First-principles data

r²SCAN ΔSCF on r²SCAN+rVV10 geometries gives a surface O atom (bonded to 4 La; 0.9 Å below the adsorbate-free surface's top heavy atom) beside reacted HCl (split into Cl (on La) and H (on O)) on pristine (0001) facet of hexagonal-phase La<sub>2</sub>O<sub>3</sub> (coverage 0.83 per nm²) (remark: its lab check passed, but had no case like this; the substrate's O line converged slowly; other products may be lower) an initial-state part of the O 1s shift (relative to the substrate's own line) of -0.27 eV.